| crystal | symmetry | system | functional | remark | result |
|---|---|---|---|---|---|
| Sc2AuAg3 | P4mm | Pb substituting for Ag (next to 5 Ag and 5 Sc), 1 in 12 | r2SCAN+rVV10 | - | density of states within about 0.4 eV of the Fermi level 0.285 states/eV per atom |
| Ti2C | I41/amd | Ta substituting for Ti, 1 in 16 | GGA-PBEsol | - | density of states within about 0.4 eV of the Fermi level 0.532 states/eV per atom |
| hexagonal ScNi₆P₄ | P6̄m2, no. 187 | neutral Sc on the Ni site (ScNi) (4-fold site), 33 atoms/cell | HSE12s | - | density of states within about 0.4 eV of the Fermi level 0.285 states/eV per atom |
| tetragonal PtPd₂Ni₉ | P4/mmm, no. 123 | Ga substituting for Pt (GaPt), 1 of 4 replaced | GGA-PBEsol | - | density of states within about 0.4 eV of the Fermi level 1.463 states/eV per atom; spin polarisation near the Fermi level -57.60 %; net spin moment of the cell 26.43 μB; largest spin moment on one atom 0.725 μB |
| tetragonal Sc₄RuCo | I422, no. 97 | neutral Sc on the Co site (ScCo), 24 atoms/cell | GGA-PBEsol | - | density of states within about 0.4 eV of the Fermi level 1.109 states/eV per atom |
| filled beta-Mn-type Mo₃Ni₂N | - | O substituting for N (ON), 1 of 4 replaced | r2SCAN+rVV10 | doubtful: the average over energy may be far from the value at the Fermi level itself, and can even change the other way | density of states within about 0.4 eV of the Fermi level 0.568 states/eV per atom |
| rhombohedral ordered Sn₀.₅Ge₀.₅In₂Se₄ | R3m, no. 160 | neutral Se vacancy (VSe) (next to 3 In and 1 Sn), 28 atoms/cell | HSE06 | - | density of states within about 0.4 eV of the Fermi level 0.029 states/eV per atom |
| tetragonal ordered LaRuGe₀.₅Si₀.₅ | P4mm, no. 99 | - | SG4 | - | density of states within about 0.4 eV of the Fermi level 0.703 states/eV per atom |
| cubic NiAu₇ | Fm3̄m, no. 225 | neutral Ni vacancy (VNi), 32 atoms/cell | GGA-PBEsol | doubtful: the average over energy may be far from the value at the Fermi level itself, and can even change the other way | density of states within about 0.4 eV of the Fermi level 0.486 states/eV per atom |
| inverse perovskite Ca₃TlN | - | neutral Ca self-interstitial (Caᵢ), 40 atoms/cell | GGA-PBEsol | - | density of states within about 0.4 eV of the Fermi level 0.653 states/eV per atom |
| Sr4Pd5Zn3 | P-6m2 | Mg substituting for Zn (site 2 of 2), 1 in 9 | HSE06 | - | density of states within about 0.4 eV of the Fermi level 0.316 states/eV per atom |
| tetragonal CuCo₂Te₄ | I4₁/amd, no. 141 | Sb substituting for Te (SbTe), 1 of 16 replaced | r²SCAN | - | density of states within about 0.4 eV of the Fermi level 0.351 states/eV per atom |